Calculated properties

Task: estimate the PBEsol result for the band of the O-H stretch of weakly hydrogen-bonded OH bonded to Hf and Si (one mode per cell) at the reacting site after the step O-HfCl3* + H2Se → O-HfCl2(SeH)* + HCl (earlier: HfCl4 binds at O-H and loses Cl as HCl) on α-cristobalite SiO2(101) with a single-silanol density of 4.9 nm⁻² (cell area 1.6 nm²) (remark: not checked against measurements; the product may have lower forms).
Answer: infrared intensity (per cell, field normal to the surface) 7.0 km/mol

Q: What does r2SCAN+rVV10//rev-vdW-DF2 give for the dissociation of adsorbed (CH3)2NNH2 into adsorbed CH3N(CH2)NH2 and H on the Rh(111) surface precovered with 1.9 MeCp ligands per nm² (surface cell area 1.57 nm²) (remark: the same calculation in rev-vdW-DF2 missed its lab check on clean surfaces' barriers; the slab's lower magnetic state isn't used)?
A: The activation barrier from the adsorbed reactant is 0.69 eV.